Computed values

At the DFT (PBEsol) level, Ga2AlNP2 (I-4m2) (-3% strain applied along the [001] axis) shows a lowest zone-center optical phonon frequency (negative if imaginary) of 104.4 1/cm, a lattice thermal conductivity at 300 K, averaged over x, y and z of 22.34 W/(m K), a 300 K lattice thermal conductivity (LTC) transverse to the c axis of 24.96 W/(m K) and an isotropic average of the lattice thermal conductivity tensor at 300 K in the absence of isotopic disorder of 22.73 W/(m K).
According to r2SCAN meta-GGA, PbSi2CGe2 (P3m1) has a lowest zone-center optical phonon frequency (negative if imaginary) of 59.81 1/cm.
At the HSE06 hybrid DFT level, Sr2RuAlO6 (Fm-3m) (+0.5% equibiaxial strain in (001)) (remark: not the ground state) shows a lowest zone-center optical phonon frequency (negative if imaginary) of 16.62 1/cm.
At the Stillinger-Weber (force field) level, Cd3Hg3Se2Te4 (Cm) (+1.2% strain applied along the [010] axis) shows a lowest zone-center optical phonon frequency (negative if imaginary) of 40.78 1/cm.
According to DFT (PBEsol), hafnium diphosphide (P4/nmm) has a lowest zone-center optical phonon frequency (negative if imaginary) of 53.89 1/cm.
According to PET-OMat-S+D3(BJ) (machine-learned potential), KNaS (P4/nmm) has a lowest zone-center optical phonon frequency (negative if imaginary) of 91.45 1/cm.
According to Stillinger-Weber (force field), Cd3Hg2Se5 (R3m) (+1% equibiaxial strain in (10-10)) has a lowest zone-center optical phonon frequency (negative if imaginary) of 31.22 1/cm.
According to r2SCAN meta-GGA, HfCu3 (Pm-3m) (remark: doubtful) has a lowest zone-center optical phonon frequency (negative if imaginary) of 71.43 1/cm.
According to HSE06 hybrid DFT, SrLaO4 (Cm) (+2.25% equibiaxial strain in (100)) has a lowest zone-center optical phonon frequency (negative if imaginary) of -221.1 1/cm.
According to DFT (PBEsol), Ba2CaZnC4O12 (Pm) has a lowest zone-center optical phonon frequency (negative if imaginary) of -73.74 1/cm, a mean electronic dielectric constant ε∞ of 3.068 and a polarization-averaged long-wavelength refractive index of 1.752.
According to DFT (PBEsol), MgY3C (Pm-3m) has a lowest zone-center optical phonon frequency (negative if imaginary) of 103.8 1/cm.
At the r2SCAN meta-GGA level, La6As3P (Cm) (+1.5% strain along the [100] axis, no transverse cell relaxation) shows a lowest zone-center optical phonon frequency (negative if imaginary) of 58.77 1/cm.
According to HSE06+D3, HfZr2S6 (R-3) has a lowest zone-center optical phonon frequency (negative if imaginary) of 61.75 1/cm.
At the DFT (PBEsol) level, Mg5InZn (P4/mmm) shows a lowest zone-center optical phonon frequency (negative if imaginary) of 89.82 1/cm, a basal-plane ρe-ph at 300 K of 6.868 μΩ cm, a c-axis resistivity due to electron-phonon scattering at 300 K of 6.326 μΩ cm, an electron-phonon coupling strength λ of 0.339 and an electron mean free path at 300 K of 16.30 nm.
According to PET-OMat-S (machine-learned potential), PtAl4Ga (P4/mmm) has a lowest zone-center optical phonon frequency (negative if imaginary) of 101.4 1/cm.
According to BEEF-vdW, InCu (P63/mmc) has a lowest zone-center optical phonon frequency (negative if imaginary) of 91.21 1/cm.
At the r²SCAN+rVV10 level, Si2GeSSe5 (P3m1) shows a lowest zone-center optical phonon frequency (negative if imaginary) of 21.25 1/cm.
According to r2SCAN meta-GGA, SrPb2Br5Cl (Cm) has a lowest zone-center optical phonon frequency (negative if imaginary) of 17.18 1/cm, a mean electronic dielectric constant ε∞ of 3.843 and a polarization-averaged long-wavelength refractive index of 1.960.
At the SevenNet-0 (machine-learned potential) level, TiSi2C3 (Imm2) shows a lowest zone-center optical phonon frequency (negative if imaginary) of 194.9 1/cm.
According to PET-OMat-S (machine-learned potential), GaAl4N2As3 (I-4m2) has a lowest zone-center optical phonon frequency (negative if imaginary) of 75.88 1/cm.
According to DFT (PBEsol), InGeSb (P2_13) has a lowest zone-center optical phonon frequency (negative if imaginary) of -30.46 1/cm.
According to MACE-MPA-0 (machine-learned potential), Sn7Se2Te5 (C2/m) has a lowest zone-center optical phonon frequency (negative if imaginary) of -31.76 1/cm.
At the HSE06 hybrid DFT level, InB3Sb2As2 (Amm2) (-1.5% equibiaxial strain in (001)) shows a lowest zone-center optical phonon frequency (negative if imaginary) of 20.81 1/cm.
According to DFT (PBEsol), Cd3Pt4Hg (I4/mmm) (in the Cd3Pt4Zn lattice) has a lowest zone-center optical phonon frequency (negative if imaginary) of 81.77 1/cm.
At the rVV10 level, Al5N4 (R-3m) shows a lowest zone-center optical phonon frequency (negative if imaginary) of 114.0 1/cm.
At the r2SCAN meta-GGA level, MgY3O (Pm-3m) shows a lowest zone-center optical phonon frequency (negative if imaginary) of 130.6 1/cm.
At the DFT (PBEsol) level, PbCd3Se3Te (Pmm2) shows a lowest zone-center optical phonon frequency (negative if imaginary) of 20.99 1/cm, a mean electronic dielectric constant ε∞ of 7.854 and a polarization-averaged long-wavelength refractive index of 2.803.
According to r2SCAN meta-GGA, Rh2CuSi (Fm-3m) has a lowest zone-center optical phonon frequency (negative if imaginary) of 199.0 1/cm.
According to r2SCAN meta-GGA, B3 beryllium sulfide (+3% equibiaxial strain in (001)) has a lowest zone-center optical phonon frequency (negative if imaginary) of 523.8 1/cm.
At the HSE06 hybrid DFT level, Cr4Ru (I4/m) shows a lowest zone-center optical phonon frequency (negative if imaginary) of 175.8 1/cm.
At the PET-OMAD-S (machine-learned potential) level, CdHg2Zn2Se5 (I-4m2) shows a lowest zone-center optical phonon frequency (negative if imaginary) of 22.33 1/cm, a lattice thermal conductivity at 300 K, averaged over x, y and z of 1.231 W/(m K), a 300 K lattice thermal conductivity (LTC) transverse to the c axis of 1.449 W/(m K) and an isotropic average of the lattice thermal conductivity tensor at 300 K in the absence of isotopic disorder of 1.243 W/(m K).
According to MACE-MPA-0 (machine-learned potential), HgZn3S4 (Cm) (under an applied pressure of 1.5 GPa) has a lowest zone-center optical phonon frequency (negative if imaginary) of 36.02 1/cm.